Simulation summary

| Formula | Case | Functional | Remark | Total energy referenced to the bulk monoclinic (P21/c) crystal and isolated H$_2$O molecules at T = 0 K [meV per cation] |
|---|---|---|---|---|
| free-standing (010) slab of polar orthorhombic (Pca21) ZrO$_2$ with 2 cation layers | polar axis ∥ c, double-sided H$_2$O adsorption at 2 per 27 Å² per face | HSE06 on r2SCAN+rVV10 geometries | not checked against measurements | 18.7 |